Calculated properties

trigonal CsK₂ScP₂O₈ (No. 164), neutral P monovacancy, supercell of 28 atoms | PBEsol (remark: doubtful: the cell's symmetry or starting geometry may have kept it from a lower structure) | net spin magnetic moment per cell: 5 μ_B | largest local spin magnetic moment μ_spin: 1.647 μ_B
orthorhombic AgNCO (No. 63), Si substitutional on O, x_Si = 8.33% | LDA | net spin magnetic moment per cell: 1.942 μ_B | largest local spin magnetic moment μ_spin: 0.531 μ_B
tetragonal Mn₂FeInN (No. 123), neutral Mn monovacancy, supercell of 30 atoms | HSE03 | net spin magnetic moment per cell: 56.77 μ_B | largest local spin magnetic moment μ_spin: 3.659 μ_B
trigonal WMoSe₂Te₂ (No. 164), vanadium substitutional on W, 1 out of 6 | mBEEF (remark: doubtful: the moment doesn't fit the electron count, so bands are partly filled on this k-mesh) | net spin magnetic moment per cell: 0.608 μ_B | largest local spin magnetic moment μ_spin: 0.992 μ_B
In2Ga6AsSe7 (P1), middle pair | rVV10 (remark: doubtful) | net spin magnetic moment per cell: 0.107 μ_B | largest local spin magnetic moment μ_spin: 0.034 μ_B
RbFeSe2 (C2/c), neutral Rb vacancy, 32-atom cell | PBEsol (remark: doubtful) | net spin magnetic moment per cell: 0.349 μ_B | largest local spin magnetic moment μ_spin: 2.704 μ_B
monoclinic K₂ScBiTe₄ (No. 10), Sn substitutional on Bi, 1 out of 4 | r2SCAN (remark: doubtful: the moment doesn't fit the electron count, so bands are partly filled on this k-mesh) | net spin magnetic moment per cell: 0.674 μ_B | largest local spin magnetic moment μ_spin: 0.101 μ_B
monoclinic titanium trisulfide (No. 11), Ir substitutional on S (site 2 of 3), 1 out of 24 | mBEEF | net spin magnetic moment per cell: 0.999 μ_B | largest local spin magnetic moment μ_spin: 0.597 μ_B
monoclinic tritin tetroxide (No. 14), Ga substitutional on Sn (3-fold site), 1 out of 12 | LDA | net spin magnetic moment per cell: 0.999 μ_B
monoclinic SrY₂Te₄ (No. 10), neutral Y monovacancy (site 1 of 2), supercell of 28 atoms | HSE06 (remark: doubtful) | net spin magnetic moment per cell: 1 μ_B | largest local spin magnetic moment μ_spin: 0.137 μ_B
trigonal B₆PAs₃Sb₂ (No. 156), neutral P monovacancy, supercell of 48 atoms | PBEsol | net spin magnetic moment per cell: 1 μ_B
wolframite-type magnesium molybdate, Ga substitutional on Mo, 1 out of 4 | DD-RSH-CAM | net spin magnetic moment per cell: 3 μ_B | largest local spin magnetic moment μ_spin: 0.864 μ_B
CsCuZrSe3 (Cmcm), Br substituting for Se (6-fold site), 1 in 18 | r2SCAN | net spin magnetic moment per cell: 1 μ_B | largest local spin magnetic moment μ_spin: 0.346 μ_B
rhombohedral Nb₄MoSSe₉ (No. 160), Sb substitutional on Se (site 8 of 9), x_Sb = 11.1% | HSEsol (remark: doubtful) | net spin magnetic moment per cell: 2.837 μ_B
rhombohedral La₃BiO₆ (No. 148), P substitutional on O (site 2 of 2), 1 out of 24 | PBEsol | net spin magnetic moment per cell: 1 μ_B | largest local spin magnetic moment μ_spin: 0.460 μ_B
tetragonal LiSr₂AgO₄ (No. 123), neutral Ag monovacancy, supercell of 32 atoms | r2SCAN | net spin magnetic moment per cell: 3 μ_B | largest local spin magnetic moment μ_spin: 0.635 μ_B
rhombohedral FrOsF₆ (No. 148), neutral interstitial Li atom, supercell of 24 atoms | BEEF-vdW | net spin magnetic moment per cell: 7.999 μ_B | largest local spin magnetic moment μ_spin: 2.070 μ_B
orthorhombic La₂ZrTiO₇ (No. 74), neutral La-on-Ti antisite defect, supercell of 44 atoms | r2SCAN | net spin magnetic moment per cell: 1 μ_B | largest local spin magnetic moment μ_spin: 0.305 μ_B
monoclinic Y₂Sc₂In₃N₇ (No. 12), neutral Y monovacancy, supercell of 42 atoms | r2SCAN+rVV10 (remark: doubtful: the moment doesn't fit the electron count, so bands are partly filled on this k-mesh) | net spin magnetic moment per cell: 2.28 μ_B | largest local spin magnetic moment μ_spin: 0.387 μ_B
monoclinic Cs₂CaSe₂ (No. 15), P substitutional on Se, 1 out of 12 | LDA | net spin magnetic moment per cell: 1 μ_B | largest local spin magnetic moment μ_spin: 0.810 μ_B
monoclinic Fe₄Pt₃Ni (No. 12) | PBEsol | net spin magnetic moment per cell: 51.26 μ_B | largest local spin magnetic moment μ_spin: 2.842 μ_B
Li3NbO4 (I-43m), Pb substituting for Li, 1 in 12 | mBJ | net spin magnetic moment per cell: 1 μ_B | largest local spin magnetic moment μ_spin: 0.552 μ_B
trigonal CsVMo₂O₈ (No. 147), W substitutional on Mo, 1 out of 6 | vdW-DF2 | net spin magnetic moment per cell: 6 μ_B | largest local spin magnetic moment μ_spin: 1.624 μ_B
rock-salt MgSe (Fm-3m), Hf substituting for Mg, 1 in 16 | mTASK | net spin magnetic moment per cell: 1.994 μ_B | largest local spin magnetic moment μ_spin: 1.307 μ_B
tetragonal platinum(II) sulfide (No. 131), Ag substitutional on Pt, 1 out of 16 | SCAN (remark: doubtful: the moment doesn't fit the electron count, so bands are partly filled on this k-mesh) | net spin magnetic moment per cell: 0.778 μ_B | largest local spin magnetic moment μ_spin: 0.179 μ_B
trigonal CsCdTlCl₆ (No. 149), neutral Cl monovacancy, supercell of 27 atoms | PBEsol | net spin magnetic moment per cell: 1 μ_B | largest local spin magnetic moment μ_spin: 0.266 μ_B
trigonal KNaTiF₆ (No. 149), neutral interstitial Cu atom, supercell of 27 atoms | r2SCAN | net spin magnetic moment per cell: 1 μ_B | largest local spin magnetic moment μ_spin: 0.392 μ_B
orthorhombic tantalum pentoxide (No. 59), Al substitutional on Ta, x_Al = 12.5% | EV93 (remark: doubtful: the moment doesn't fit the electron count, so bands are partly filled on this k-mesh) | net spin magnetic moment per cell: 1.771 μ_B | largest local spin magnetic moment μ_spin: 0.849 μ_B
trigonal RbLiTeCl₆ (No. 149), neutral Rb self-interstitial, supercell of 27 atoms | r2SCAN | net spin magnetic moment per cell: 1 μ_B | largest local spin magnetic moment μ_spin: 0.143 μ_B
triclinic Cs₂Li₂TiO₄ (No. 2), N substitutional on O (site 2 of 4), 1 out of 16 | PBEsol | net spin magnetic moment per cell: 1 μ_B | largest local spin magnetic moment μ_spin: 0.630 μ_B
monoclinic BaLaNiBiO₆ (No. 8), neutral O monovacancy (site 3 of 4), supercell of 30 atoms | PBEsol (remark: doubtful: the cells may be in different spin or electronic states, so their differences needn't come from the stated change) | net spin magnetic moment per cell: 1.986 μ_B
kusachiite (copper bismuth oxide), Cl substitutional on O, 1 out of 16 | r2SCAN (remark: not the ground state) | net spin magnetic moment per cell: 3 μ_B | largest local spin magnetic moment μ_spin: 0.571 μ_B